free-standing (011) slab of polar orthorhombic (Pca21) HfO2 with 8 cation layers, c as the polar axis, uptake of 3 H2O per surface plus transfer of 1 H⁺ from the positive to the negative surface, cell area 37 Å² / r²SCAN+rVV10 (remark: not checked against measurements) / relative polar displacement (film center/bulk, along P_bulk) 105 % / magnitude of the lateral cation–anion polar displacement at the film's mid-thickness 0.205 angstrom / mid-film polar displacement δ_z (cations relative to anions, z toward the positive face) 0.223 angstrom